| Compound | Symmetry | System | Functional | Remark | Total magnetic moment per cell [μB] | Largest single-site spin moment (m_max) [μB] |
|---|---|---|---|---|---|---|
| 3C-SiC | #216 | aluminum-for-silicon substitution, 1 in 27 | DFT (PBEsol) | doubtful: the moment doesn't fit the electron count, so bands are partly filled on this k-mesh | 0.765 | 0.024 |